crystal & symmetry & functional & V 3d contribution to N(EF) in states per eV per V atom & Mo 4d contribution to N(EF) in states per eV per Mo atom & Ga 4s contribution to N(EF) in states per eV per Ga atom & Ga 4p contribution to N(EF) in states per eV per Ga atom & C 2p contribution to N(EF) in states per eV per C atom \\
\hline
VMoGaC & P-3m1 & r²SCAN & 0.83 & 0.65 & 0.008 & 0.093 & 0.051 \\